Simulation summary

| Formula | Space group | Case | Method | Remark | Result |
|---|---|---|---|---|---|
| Bi$_2$Sb$_2$S$_3$Se$_3$ | - | 2D slab | PBEsol+D3(BJ) | doubtful | ionization energy 5.36 eV |
| Zr$_3$AlC$_2$ MAX phase | - | Bi dopant on a Zr site (6-fold site), site fraction 1/18 | GGA-PBEsol | - | average DOS within approximately ±0.4 eV of the Fermi level 0.354 states/eV per atom |
| LaVO$_4$ (lanthanum vanadate) | I4$_1$/a | neutral interstitial O, 48-atom supercell, referenced to the pure elements | r²SCAN | - | formation enthalpy 1.45 eV |
| MgHfAs$_2$ | R3m | - | GGA-PBEsol | - | elastic modulus C$_{13}$ 58.80 GPa; elastic modulus C$_{33}$ 124.7 GPa; elastic modulus C$_{44}$ 14.53 GPa; Poisson's ratio (Hill) 0.348; polycrystalline longitudinal elastic wave velocity v$_l$ 4.074 km/s; v$_t$ (polycrystal) 1.964 km/s |